DFT results

crystal & space group & system & functional & remark & result \\
\hline
NbNi & P4/mmm & (110) surface, 5.7 Å film & optB88-vdW & - & work function 4.36 eV \\
Pt3Rh (111) & Pm-3m & slab thickness = 9.0 Å & WC & - & work function 5.69 eV \\
AlHf4P (101) & P4/mcc & slab thickness = 8.2 Å & PET-OMAD-S (machine-learned potential) & - & surface energy 1.93 J/m2 \\
Ag4Zn5 & I4/mmm & - & HSE12s & - & density of states within about 0.4 eV of the Fermi level 0.212 states/eV per atom \\
ClHOTh & R-3m & nanosheet, layer number N = 1 & r2SCAN+D3(BJ) & - & electron affinity 3.79 eV \\
IrSiZr & - & (100) slab, ~13 Å thick, outermost Si replaced by Pb & DFT-PBEsol & - & mean distance to the nearest neighbour 2.538 Å; height between the outermost atoms 14.04 Å; distance from a replaced site to the nearest atom of the rest of the film 2.712 Å \\
AgCd4CuGa2Se8 & Pm & - & PET-OMAD-S+D3(BJ) (machine-learned potential) & - & bulk modulus 61 GPa \\
CrF6MgRb & P312 & point defect Ni_Cr, sublattice concentration 1/6 & mBEEF & doubtful: it includes the strain energy of another functional's geometry & substitution energy 4.72 eV \\